Crystal  Space group  Functional  E$_{f}$ [eV per atom]
Bi1 K1 Sn1  P6$_{3}$mc, hexagonal  HSE06  -0.30
Fe3Bi  Pm-3m  r²SCAN  0.39
Mg3 N1 Sb1  P6$_{3}$/mmc, hexagonal  r²SCAN  -0.71
Rb2K2V2O7  C2/m  r²SCAN  -2.47